HSE06 hybrid DFT run on amorphous zirconium-oxygen (33.3 at.% Zr and 66.7 at.% O), Ti_Zr center, average over sites (remark: this method failed its lab check; a learned potential made the glass) finished: effective Hubbard U in charge state -1 = 1.23 eV